DFT results

HSE06+D3 gives C3H3N7O3 in P-1, No. 2 (+0.8% biaxial strain in the (100) plane) a computed band gap of 4.4 eV.
DD-r2SCANH predicts that Br4 Fr3 K1 in Cmmm, No. 65 (+3% uniaxial strain along [010]) has a computed band gap of 6.6 eV.
LDA gives Mg3Sn2ZnO6 in P4mm (at 4.5 GPa) a computed band gap of 1.3 eV.
evGW0@r2SCAN predicts that Ge1 Hg2 S4 in I-42m, No. 121 has a computed band gap of 2.3 eV.
HSE03 predicts that Ag1 Al8 Ir1 Pt4 in P2/m, No. 10 has a computed band gap of 0.0 eV.
PBEsol gives Pb4 S6 Se1 Sn3 in Cm, No. 8 (-1% uniaxial strain along [010]) a computed band gap of 0.0 eV.
HISS gives C1 O2 in Pbcn, No. 60 (at 1 GPa) a computed band gap of 9.4 eV.
PBEsol predicts that Li2 Pb1 Sn3 Te6 in C2/m, No. 12 (on the lattice of Li2Sn3GeTe6) has a computed band gap of 0.0 eV.